DFT results

Sn4AgRu (I4/mcm, tetragonal) was studied in DFT-r2SCAN, where its avg. Bader charge (Ru) equals -0.72 e, its avg. Bader charge (Ag) equals -0.18 e and its avg. Bader charge (Sn) equals 0.22 e.
Within DFT-r2SCAN, PtZr4C2 (Cmcm, orthorhombic) is found to have a density of states at the Fermi level of 0.43 per eV per atom.